DFT results

1. Y3Mg3Zn2Ga (P-62m): r²SCAN Mg–Ga nearest-neighbor distance 2.81 angstrom, Mg–Zn nearest-neighbor distance 2.86 angstrom, Y–Ga nearest-neighbor distance 3.07 angstrom
2. monoclinic HoCoB$_{5}$O$_{10}$ (P2$_{1}$/c, no. 14): r²SCAN+U B–O nearest-neighbor distance 1.34 angstrom, Co–O nearest-neighbor distance 2.05 angstrom, Ho–O nearest-neighbor distance 2.24 angstrom
3. rhombohedral HgGe$_{2}$S$_{2}$ (R$\bar{3}$m, no. 166): r²SCAN+rVV10 Ge–S nearest-neighbor distance 2.41 angstrom, closest Hg–Hg contact distance 3.58 angstrom
4. LaYNiCu (F-43m): r²SCAN La–Cu nearest-neighbor distance 3.04 angstrom, La–Ni nearest-neighbor distance 3.04 angstrom, Y–Ni nearest-neighbor distance 3.04 angstrom
5. Mg2HfTaN4 (P2/m): r²SCAN Ta–N nearest-neighbor distance 2.14 angstrom, Hf–N nearest-neighbor distance 2.19 angstrom, Mg–N nearest-neighbor distance 2.21 angstrom
6. orthorhombic Y-Ni-Cu-Ga compound YNiCu$_{2}$Ga (Imm2, no. 44): r²SCAN Ni–Cu nearest-neighbor distance 2.35 angstrom, Ni–Ga nearest-neighbor distance 2.39 angstrom, Y–Ni nearest-neighbor distance 2.97 angstrom
7. orthorhombic magnesium zinc vanadium oxide (Mg$_{14}$ZnVO$_{16}$) (Pmmm, no. 47): r²SCAN+U Mg–O nearest-neighbor distance 2.07 angstrom, Zn–O nearest-neighbor distance 2.09 angstrom, V–O nearest-neighbor distance 2.11 angstrom
8. Rb3Ce3NpS8 (R-3m): r²SCAN+rVV10 Np–S nearest-neighbor distance 2.73 angstrom, Ce–S nearest-neighbor distance 2.85 angstrom, Rb–S nearest-neighbor distance 3.35 angstrom
9. orthorhombic potassium americium niobium oxide (KAmNb$_{4}$O$_{12}$) (Amm2, no. 38): r²SCAN Nb–O nearest-neighbor distance 1.89 angstrom, Am–O nearest-neighbor distance 2.44 angstrom, K–O nearest-neighbor distance 2.64 angstrom
10. orthorhombic La$_{4}$AlSbN (Cmcm, no. 63): r²SCAN+rVV10 La–N nearest-neighbor distance 2.48 angstrom, La–Sb nearest-neighbor distance 3.24 angstrom, La–Al nearest-neighbor distance 3.27 angstrom
11. monoclinic TlCeS$_{2}$Cl (P2$_{1}$/m, no. 11): r²SCAN+rVV10 Ce–Cl nearest-neighbor distance 2.61 angstrom, Ce–S nearest-neighbor distance 2.68 angstrom, Tl–S nearest-neighbor distance 3.20 angstrom
12. orthorhombic HgIBr (mercuric bromoiodide) (Cmc2$_{1}$, no. 36): r²SCAN+rVV10 Hg–Br nearest-neighbor distance 2.50 angstrom, Hg–I nearest-neighbor distance 2.65 angstrom
13. orthorhombic Sr$_{2}$Pd$_{3}$AsP$_{2}$ (Immm, no. 71): r²SCAN closest P–P contact distance 2.26 angstrom, Pd–P nearest-neighbor distance 2.41 angstrom, Pd–As nearest-neighbor distance 2.51 angstrom, Sr–Pd nearest-neighbor distance 3.11 angstrom, Sr–As nearest-neighbor distance 3.22 angstrom
14. tetragonal ordered Hf$_{0.5}$Ti$_{0.5}$Ir (P4/mmm, no. 123): r²SCAN Hf–Ir nearest-neighbor distance 2.78 angstrom, Ti–Ir nearest-neighbor distance 2.78 angstrom
15. NaAgBe2Cl6 (C2/c): r²SCAN Be–Cl nearest-neighbor distance 1.98 angstrom, Ag–Cl nearest-neighbor distance 2.68 angstrom, Na–Cl nearest-neighbor distance 2.71 angstrom
16. tetragonal La-Sc-Ga compound La$_{4}$ScGa$_{5}$ (P4/mmm, no. 123): r²SCAN closest Ga–Ga contact distance 2.83 angstrom, Sc–Ga nearest-neighbor distance 2.94 angstrom, La–Ga nearest-neighbor distance 3.23 angstrom
17. CuZnAuO4 (Imma): r²SCAN+U Cu–O nearest-neighbor distance 1.84 angstrom, Zn–O nearest-neighbor distance 1.94 angstrom, Au–O nearest-neighbor distance 1.99 angstrom
18. triclinic Sr$_{6}$V$_{9}$O$_{2}$S$_{22}$ (P$\bar{1}$, no. 2): r²SCAN V–O nearest-neighbor distance 1.70 angstrom, closest S–S contact distance 2.11 angstrom, V–S nearest-neighbor distance 2.15 angstrom, Sr–O nearest-neighbor distance 2.65 angstrom
19. tetragonal Ir-Pt-Zn compound IrPt$_{2}$Zn$_{5}$ (I4/mmm, no. 139): r²SCAN Pt–Zn nearest-neighbor distance 2.62 angstrom, Ir–Zn nearest-neighbor distance 2.63 angstrom, closest Zn–Zn contact distance 2.63 angstrom
20. orthorhombic Mg-Ag-Al compound Mg$_{2}$Ag$_{5}$Al$_{5}$ (Pmmm, no. 47): r²SCAN closest Al–Al contact distance 2.63 angstrom, Ag–Al nearest-neighbor distance 2.64 angstrom, Mg–Ag nearest-neighbor distance 2.93 angstrom
21. Ir2InSi2 (I4/mmm): r²SCAN Ir–Si nearest-neighbor distance 2.38 angstrom, Ir–In nearest-neighbor distance 2.98 angstrom
22. monoclinic Ag$_{2}$Mg(CO$_{3}$)$_{2}$ (C2/m, no. 12): r²SCAN C–O nearest-neighbor distance 1.27 angstrom, Mg–O nearest-neighbor distance 2.06 angstrom, Ag–O nearest-neighbor distance 2.53 angstrom
23. monoclinic yttrium scandium aluminum silicide (YScAl$_{3}$Si$_{2}$) (Cm, no. 8): r²SCAN closest Si–Si contact distance 2.35 angstrom, Al–Si nearest-neighbor distance 2.54 angstrom, Y–Si nearest-neighbor distance 2.81 angstrom, Sc–Si nearest-neighbor distance 2.82 angstrom
24. orthorhombic La-Cu-Au compound La$_{3}$CuAu$_{2}$ (Cmmm, no. 65): r²SCAN La–Cu nearest-neighbor distance 3.19 angstrom, La–Au nearest-neighbor distance 3.22 angstrom
25. Cu2SnSiAs4 (I-4): r²SCAN Cu–As nearest-neighbor distance 2.35 angstrom, Si–As nearest-neighbor distance 2.38 angstrom, Sn–As nearest-neighbor distance 2.63 angstrom
26. orthorhombic Zr-Rh-Pt compound Zr$_{6}$Rh$_{5}$Pt (Immm, no. 71): r²SCAN Zr–Rh nearest-neighbor distance 2.70 angstrom, Zr–Pt nearest-neighbor distance 2.83 angstrom
27. Cs2LiCrI6 (P-3m1): r²SCAN+U+rVV10 Cr–I nearest-neighbor distance 2.77 angstrom, Li–I nearest-neighbor distance 2.91 angstrom, Cs–I nearest-neighbor distance 4.02 angstrom
28. orthorhombic Sr-Ca-Pd compound SrCaPd (Pnma, no. 62): r²SCAN Ca–Pd nearest-neighbor distance 3.02 angstrom, Sr–Pd nearest-neighbor distance 3.13 angstrom
29. tetragonal Mn-Hg compound Mn$_{2}$Hg$_{5}$ (P4/mbm, no. 127): r²SCAN Mn–Hg nearest-neighbor distance 2.92 angstrom
30. monoclinic sodium lithium cerium sulfide (Na$_{2}$LiCe$_{3}$S$_{6}$) (C2/m, no. 12): r²SCAN Ce–S nearest-neighbor distance 2.85 angstrom, Li–S nearest-neighbor distance 2.90 angstrom, Na–S nearest-neighbor distance 2.94 angstrom
31. orthorhombic sodium lead chloride (NaPb$_{2}$Cl$_{5}$) (Cmcm, no. 63): r²SCAN+rVV10 Na–Cl nearest-neighbor distance 2.76 angstrom, Pb–Cl nearest-neighbor distance 2.76 angstrom
32. ScMg14Zn (P4/mmm): r²SCAN Mg–Zn nearest-neighbor distance 2.94 angstrom, closest Mg–Mg contact distance 3.02 angstrom, Sc–Mg nearest-neighbor distance 3.10 angstrom